RuPt3Ni2 (P3m1, #156)
functional: rMS-RPBEl
volume: 13.6 Å³ per atom

Ta5Zr (Cmmm, #65)
functional: r2SCAN+SOC
volume: 18.8 Å³ per atom

NaYSeTe (I212121)
functional: r2SCAN
remark: doubtful: it relaxed to a cell whose proportions differ from the given one's by over 8%
mean electron effective mass: 2.21 electron masses

ordered Cd0.5Hg0.5Se (P-4m2, #115), under 8 GPa
functional: HSE06
calculated band gap: 0.80 eV